Simulation summary

## CoNi$_{3}$Al$_{2}$ in P4mm, #99
DFT (PBEsol) results
computed bandgap: 0.0 eV

## In in R-3m, #166
rev-vdW-DF2 results
density of states within about 0.2 eV of the Fermi energy: 0.492 states/eV per atom
average Fermi velocity: 11.48 10⁵ m/s

## ordered Ga$_{4.5}$In$_{1.5}$N in P-3m1, #164
HISS results
density of states within about 0.4 eV of the Fermi energy: 0.310 states/eV per atom

## C$_{5}$H$_{12}$N$_{2}$S in P2$_{1}$/c, #14, at p = 2 GPa
r2SCAN+D3(BJ) results
unit cell dimension b: 9.447 Å
cell parameter along the c axis: 7.589 Å
density: 1.419 g/cm3
avg. NN distance r$_{NN}$: 1.119 Å
shortest N–X distance (X in the first shell): 1.022 Å
longest N–X distance (X = first-shell neighbor): 1.023 Å

## Au$_{2}$HgSiSSe$_{3}$ in Cm, #8
hybrid DFT (HSE06) results
remark: doubtful: it relaxed to a cell whose proportions differ from the given one's by over 8%
effective mass of electrons: 0.44 mₑ

## Sr2CuO2I in R-3m, -0.8% biaxial strain in the (0001) plane
hybrid DFT (HSE06) results
cell length a: 4.054 Å
cell parameter along the c axis: 30.12 Å
density: 4.622 g/cm3
avg. NN distance r$_{NN}$: 2.293 Å
shortest Sr–X distance (X in the first shell): 2.430 Å
longest Sr–X distance (X = first-shell neighbor): 2.430 Å

## ordered Cs$_{0.5}$Rb$_{0.5}$PbBr$_{3}$ in P4/mmm, #123, +3.6% [110]/[001] shear strain
DFT (r2SCAN) results
energy difference ΔE with respect to the unstrained lattice: 0.724 meV atom⁻¹
τ: 0.155 GPa

## RuCuP in F-43m, on the lattice of RuPtP
MS1 results
density of states within about 0.2 eV of the Fermi energy: 0.522 states/eV per atom
average Fermi velocity: 5.964 10⁵ m/s